{"formula": "amorphous InGaZnO4 with a low mass density of 4.75 g cm⁻³", "case": "O atom (of a hydroxyl; neighbours Zn at 2.05 Å (which has 5 O), In at 2.21 Å (5 O), In at 2.37 Å (6 O); H at 0.981 Å; 0.98 Å from the defect) at interstitial H (charge +1; as a hydroxyl; nearest metals In at 2.6 Å, In at 2.6 Å, Zn at 2.8 Å, In at 2.8 Å and Zn at 3.0 Å)", "xc": "LAK with a full core hole on r²SCAN geometries", "remark": "such values missed their lab check; a learned potential made the glass", "O K-edge onset energy relative to that of the same atom in the defect-free cell [eV]": 1.93, "shift in the center of gravity of the O K-edge absorption relative to the same atom without the defect [eV]": 0.77}